First-principles data

* reaction H3PO4 + SiF(OH)2(OSiF3) → SiF3(OP(O)(OH)2) + SiF(OH)3 in aqueous solution, non-ionized species at 1 mol·L⁻¹ in pure water, solvent not modeled explicitly: PBE0-D3(BJ)/SMD//B3LYP-D4 (remark: checked against only a few measurements) Gibbs free energy of reaction at 25 °C 20.3 kJ/mol
* a-TiO2 with a surface OH coverage of 4.1 per nm², reaction OH* + Hacac → acac* + H2O (Hacac = acetylacetone (enol)), surface cell area 1.46 nm²: HSE06-D3(BJ)//r2SCAN+rVV10 (remark: not checked against measurements; one patch of a glass that a learned potential made) energy change of reaction from isolated reactants to adsorbed products -1.27 eV, ΔE, separated reactants → separated products -0.06 eV, ΔE_rxn (separated reactants → separated products, surface annealed) -0.49 eV, desorption energy E_des of the gas-phase product 1.22 eV
* gas-phase dissociative electron attachment e⁻ + P(vinyl)3 → P(vinyl)2 + C2H3⁻: CCSD(T)//ωB97X-D3(BJ) (remark: not checked against measurements) thermochemical threshold E_th(0 K) 2.50 eV
* a 5-atom Ag cluster on Al(111), lowest flat-lying form: r2SCAN+rVV10 shortest Ag-Ag bond length in the cluster 2.81 angstrom, shortest adsorbate–Al(surface) distance 2.63 angstrom, sum of the Hirshfeld spin moments of the cluster atoms 0.0 μB, cluster–support adhesion energy, E_adh (gas-phase cluster fixed in the adsorbed geometry as reference, positive for binding) 7.05 eV